Task: estimate the optB86b-vdW result for Ge2Si2Te3 (space group R-3m, No. 166).
Answer: E_form 0.05 eV per atom

Q: What does r2SCAN+rVV10 give for Ga2TeF4 (space group P21/c, No. 14)?
A: The calculated E_g is 1.98 eV.

Q: What does DFT (r2SCAN) give for Y2Ba2S5 (space group P2/m, No. 10)?
A: The volume is 28.0 A^3/atom.

Task: estimate the DFT-PBEsol result for Rh5Co3 (space group P63/mmc, No. 194) (remark: the magnetic order is undecided).
Answer: largest local moment 1.91 Bohr magnetons, net magnetization 0.00 T, magnitude of the spin polarisation P at the Fermi energy 0.00 % and ferromagnetic stabilization energy relative to the lowest competing magnetic order -5 meV per magnetic atom

Task: estimate the DFT (r2SCAN) result for aragonite CaCO3 (space group Pnma, No. 62).
Answer: E_form -2.40 eV per atom
Measurements on it find a formation enthalpy of -1207.1 kJ/mol (aragonite).

Task: estimate the AFQMC on cohesion (with the RPA's size correction) result for MgBaO2 (space group P3121, No. 152).
Answer: cohesive energy from auxiliary-field quantum Monte Carlo 5.08 eV per atom and ratio of the correlation contribution to the total cohesive energy 35 %

Task: estimate the DFT (r2SCAN) result for CoFe3Sb4 (space group P-3m1, No. 164).
Answer: E_form 0.06 eV per atom

Task: estimate the r2SCAN+rVV10 result for Co3AsP (space group P1, No. 1).
Answer: E_form -0.20 eV per atom

Task: estimate the DFT (r2SCAN) result for MgHfAl (space group Pmmn).
Answer: volume 19.5 A^3/atom

Task: estimate the r2SCAN+rVV10 result for HfNiS3 (space group P21/m, No. 11).
Answer: calculated smallest valence-to-conduction band separation at the same k-point 0.59 eV

Q: What does r2SCAN+rVV10 give for the (121) ZrBaSe3 surface (space group Pnma, No. 62)?
A: The surface formation energy is 0.67 J m-2.

Q: What does DFT (r2SCAN) give for NbNaO3 (space group I4/m, No. 87)?
A: The net spin moment is 0.00 Bohr magnetons per atom.

Q: What does DFT-PBEsol give for the (100) BaB5O4 surface (space group Pmn21, No. 31)?
A: The surface formation energy is 1.01 J m-2.

Task: estimate the DFT (r2SCAN) result for W3Te (space group P4/nmm).
Answer: shear modulus 42 GPa and modulus of elasticity 104 GPa

Task: estimate the DFT (r2SCAN) result for ZrRhAlO5 (space group Cc, No. 9).
Answer: crystal density 6.06 g/cm^3, ΔE vs. competing phases 55 meV per atom and cohesive energy (E_coh) 6.29 eV per atom

Q: What does hybrid DFT (HSE06) give for IrGa2O6 (space group P312, No. 149)?
A: The calculated E_g is 1.09 eV.